We ran r2SCAN+rVV10 on Rb2Ac2ZrS6 (C2/m) and found that its mean Bader basin volume V_Bader of Rb is 29.4 Å^3, its mean Bader basin volume V_Bader of Ac is 25.1 Å^3, its mean Bader basin volume V_Bader of Zr is 12.9 Å^3 and its mean Bader basin volume V_Bader of S is 35.5 Å^3.